Compound; Symmetry; System; Method; Result
Ag2GaAlS4; I-4; -; r2SCAN; hole effective mass (harmonic mean over directions) 0.664 mₑ
orthorhombic Ga₂InAs₃; Imm2; -; PBE; "volumetric mass density 5.177 g cm⁻³; mean NN distance 2.517 Å; unit-cell edge length a 4.161 Å; lattice constant b 12.50 Å; cell parameter along the c axis 5.909 Å; In-site bond length averaged over the 4 nearest neighbours 2.660 Å"
AlSe; -; sheet, at the lattice parameters of GaSe; r2SCAN; me* 0.49 mₑ
CdHg5Se6; P1; -; r2SCAN; me* 0.46 mₑ